DFT results

AsAl₂BN₄ [Cm, No. 8] / PET-MAD-S 1.6+D3(BJ) (machine-learned potential) / enthalpy of formation: -0.67 eV/atom